Calculations on cobalt substituted for scandium at the coincidence-site-lattice (CSL) interface of Al3Sc(111) and Ru(0001) (lowest-energy site, 1 solute per 0.87 nm², 3:13 coincidence of surface cells, 16.1° rotation, Ru strained 2.7% and 2.7%) with DFT (r2SCAN) (remark: an idealized interface, with no sites tried inside the Ru) yield a distance between the cobalt solute and its closest aluminum neighbor of 2.37 Å, a distance between the cobalt solute and its closest ruthenium neighbor of 2.69 Å, an atoms-in-molecules (AIM) charge of the Co solute atom of -2.56 e, a Hirshfeld magnetic moment on the Co solute atom of 0.00 μB and a site volume of the Co solute from Voronoi tessellation of 13.6 Å^3.